Within r²SCAN + SOC, MgYKS₃ [P2₁/m, no. 11] is found to have a r2SCAN band gap with spin-orbit coupling of 3.15 eV.
Within GW (G0W0@r²SCAN), CdMgGe₂P₄ [I4̄, no. 82] is found to have a computed direct band gap of 2.29 eV, a renormalisation factor Z at the valence-band maximum of 0.76, a renormalisation factor Z at the conduction-band minimum of 0.79, a computed fundamental gap including spin–orbit effects of 2.24 eV and a computed minimum direct band gap with spin-orbit coupling of 2.28 eV.